Calculated properties

Compound; Symmetry; Theory; Result
ScMgZn3; No. 63; r2SCAN meta-GGA; "field gradient Vzz (Sc) -2.24 ×10²¹ V/m²; field gradient's asymmetry (Sc) 0.28; quadrupole coupling size (Sc) 11.9 MHz; highest NQR line (Sc) 2.54 MHz; field gradient Vzz (Mg) -0.47 ×10²¹ V/m²; field gradient's asymmetry (Mg) 0.14"
NiGa2Se4; No. 1; r2SCAN meta-GGA; "elastic constant (C45) -1.7 GPa; elastic constant (C46) 2.0 GPa; elastic constant (C56) 1.4 GPa"
Tl3YbSe3; No. 11; r²SCAN+rVV10; "electrons per atom (filled shells, Se 4p) 4.5; band centre from the Fermi level (filled shells, Se 4p) -1.82 eV"
ThZn4Ga3; No. 123; r2SCAN meta-GGA; "mean Bader charge (Th) 1.68 e; mean Bader charge (Zn) -0.04 e; mean Bader charge (Ga) -0.51 e"
Ni2ZnGe2; No. 164; r2SCAN meta-GGA; "unscreened plasma energy of free electrons 4.81 eV; least unscreened plasma energy over polarisations 4.65 eV; lowest plasmon 17.16 eV; sunlight absorbed by an opaque piece 45 %; daylight through a 10 nm film 21 %; width of hyperbolic range 0.00 eV"
MgRh3In2; No. 164; r2SCAN meta-GGA; "mean Bader charge (Mg) 1.61 e; mean Bader charge (Rh) -0.93 e; mean Bader charge (In) 0.58 e"
UP2O8I; C2/m; r²SCAN shifted to the HSE06 gap; "refractive index at long wavelengths 1.78; electronic permittivity 3.16; refractive index at 589 nm 1.93; birefringence at long wavelengths 0.193; birefringence at 589 nm 0.320; onset of direct absorption at 1 per μm 2.19 eV"
Ni8Pd; No. 139; r2SCAN meta-GGA; "interband ε2 (0.5 eV) 48; interband ε2 (0.75 eV) 32; interband ε2 (1 eV) 31; interband ε2 (1.25 eV) 36; interband ε2 (1.5 eV) 30; interband ε2 (2 eV) 21"